First-principles data

Hf₀.₅Zr₀.₅O₂ (polar orthorhombic, No. 29) doped with Sc on 3.12% of cation sites and F on 1.56% of anion sites, fully relaxed (zero stress), one Zr₁₆Hf₁₅ScO₆₃F SQS realization, single ferroelectric domain, Voigt axes 1 ∥ long lattice vector and 3 ∥ P counted from fluorite
functional: r2SCAN+rVV10
remark: not checked against measurements
C44: 92 GPa
C55: 94 GPa
C66: 132 GPa

polar orthorhombic (Pca21) HfO2 with Ca on 3.12% of the cation sites and Ta on 6.25% of the cation sites, stress-free, one quasi-random Hf29Ta2CaO64 cell, single domain, axis 1 the long one and 3 along the polarization as counted from fluorite
functional: r2SCAN
remark: not checked against measurements
C44: 95 GPa
C55: 90 GPa
C66: 133 GPa

Pca2₁ ZrO₂ with Sc on 12.5% and Mo on 6.25% of the cation sites, fully relaxed (zero stress), one Zr₂₆Sc₄Mo₂O₆₄ SQS realization, single ferroelectric domain, Voigt axes 1 ∥ long lattice vector and 3 ∥ P counted from fluorite
functional: PBEsol
remark: not checked against measurements
C44: 75 GPa
C55: 68 GPa
C66: 103 GPa